* monoclinic NaMnGe2O6 (C2/c, #15): r2SCAN+U relative volume increase over the lattice with all sodium extracted 8.1 %, average open-circuit voltage (OCV) for full sodium removal 4.02 V, average binding energy of the Na atoms 4.02 eV/atom, energy above competing phases after complete Na removal 122 meV per atom, average voltage for full Na extraction 4.02 V